Simulation summary

With transition-state theory on ωB97M-V//r2SCAN+rVV10, we obtain for N,N-dimethylaniline adsorbed on amorphous Si₃N₄ with surface densities of 4.3 NH₂ and 4.3 NH per nm² (1.16 nm² surface unit cell) (remark: not checked against measurements; one patch of a glass that a learned potential made; the reference surface relaxed to a lower form; the slab has a lower form) a k_B T² d ln k_des/dT for molecular desorption at 250 °C of 0.79 eV, a log10 of the rate coefficient for molecular desorption in s⁻¹ at 150 °C of 8.1, a log10 of the rate coefficient for molecular desorption in s⁻¹ at 250 °C of 9.9, a log10 of the rate coefficient for molecular desorption in s⁻¹ at 350 °C of 11.1 and a log10 of the rate coefficient for molecular desorption in s⁻¹ at 450 °C of 11.9.

With r2SCAN on HSE06 geometries, we obtain for the In-vacancy pair (In_Zn–V_Zn) in O1 Zn1 (charge 0, spin 1/2, about C1 symmetry, nucleus: Zn with 4 O at 1.96 to 1.98 Å, 4.8 Å from the atom with the most spin) (remark: the isotropic part lacks core polarization) an isotropic part of the zinc-67 hyperfine coupling of -3.54 MHz and a Zn-67 anisotropic HFCC A_dip (A∥ = A_iso + 2A_dip) of 0.46 MHz.